{"formula": "orthorhombic MoW2Nb", "sg": "Cmm2", "xc": "LDA (VWN)", "density of states within about 0.2 eV of the Fermi energy [states/eV per atom]": 0.425, "average v_F [10⁵ m/s]": 7.332}
{"formula": "ScN", "sg": "Fm-3m", "case": "+1% uniaxial strain along [111]", "xc": "PBE", "density of states within about 0.2 eV of the Fermi energy [states/eV per atom]": 0.026}
{"formula": "fcc Mo", "xc": "LDA", "density of states within about 0.2 eV of the Fermi energy [states/eV per atom]": 1.297, "average v_F [10⁵ m/s]": 5.422}
{"formula": "hexagonal SnAlMg6", "sg": "P-6m2", "case": "+1.5% biaxial strain parallel to (11-20)", "xc": "LDA", "density of states within about 0.2 eV of the Fermi energy [states/eV per atom]": 0.364}